First-principles data

Formula  Symmetry  experiment  Method  Result
U2Si  P6/mmm  -  DFT-r2SCAN  ρ 15.72 g cm⁻³; atomisation energy per atom 5.29 eV/atom; DOS at E_F 1.555 per eV per atom
Ti₂LiO₄  R-3m, rhombohedral  -  r²SCAN+U  ρ 3.69 g cm⁻³
Rh₄Ca₃Ge₄  I-43m, cubic  -  DFT-r2SCAN  ρ 6.31 g cm⁻³; decomposition energy (negative if stable) 19 meV per atom; atomisation energy per atom 4.78 eV/atom; DOS at E_F 0.39 per eV per atom
PbF₄  I4₁/a, tetragonal  PbF4 (I4/mmm): density = 6.7 g/cm³ (293 K), cohesive energy = 3.02 eV per atom (heats of formation)  DFT-r2SCAN  ρ 7.17 g cm⁻³; decomposition energy (negative if stable) 9 meV per atom; atomisation energy per atom 3.32 eV/atom
Mn₂GeO₆  P4₂/mnm, tetragonal  -  r²SCAN+U  ρ 5.53 g cm⁻³; decomposition energy (negative if stable) 1 meV per atom
NiFeUSi₂  P4/nmm, tetragonal  -  DFT-r2SCAN  ρ 9.23 g cm⁻³; atomisation energy per atom 5.38 eV/atom; DOS at E_F 0.653 per eV per atom
ZnZr₃  Pm-3m, cubic  -  DFT (LDA)  ρ 7.37 g cm⁻³; DOS at E_F 0.75 per eV per atom
SnZrK₂S₄  P2/c, monoclinic  -  r²SCAN+rVV10  ρ 3.47 g cm⁻³; decomposition energy (negative if stable) -8 meV per atom; atomisation energy per atom 4.39 eV/atom